Calculated properties

| crystal | space group | system | functional | result |
|---|---|---|---|---|
| 4H-silicon carbide | - | substitutional platinum on the silicon site, substitutional site 2b, coordination number 4 with C ligands, mean bond length at the site 1.89 Å | DD-RSH-CAM | distance from the Pt atom to its nearest neighbour, C (charge -1) 2.07 Å; displacement of the Pt atom from the lattice site (charge -1) 0.02 Å; distance from the Pt atom to its nearest neighbour, C (charge -2) 2.08 Å; displacement of the Pt atom from the lattice site (charge -2) 0.03 Å |
| carbon | Fd-3m | platinum interstitial | r2SCAN | distance from the Pt atom to its nearest neighbour, C (charge +2) 1.82 Å; distance from the Pt atom to its nearest neighbour, C (charge +1) 1.82 Å; distance from the Pt atom to its nearest neighbour, C (charge 0) 1.81 Å; distance from the Pt atom to its nearest neighbour, C (charge -1) 1.83 Å |